Computed values

Formula & Space group & Case & Method & Result \\
\hline
Y5Cu4Al & P4/mmm & - & r2SCAN & D(E) averaged from about 0.2 eV below to about 0.2 eV above EF 0.585 states/eV per atom; GH 36.88 GPa; Hill-averaged Young's modulus 94.56 GPa; elastic constant C11 114.9 GPa; elastic constant C12 49.14 GPa; elastic constant C13 52.71 GPa \\
HfZr5C6 & C2/m & +1.5% biaxial strain in the (100) plane & r2SCAN & D(E) averaged from about 0.4 eV below to about 0.4 eV above EF 0.140 states/eV per atom; E(ε) − E(0) 9.108 meV/atom; half-trace of the in-plane stress tensor (compression negative) 7.381 GPa \\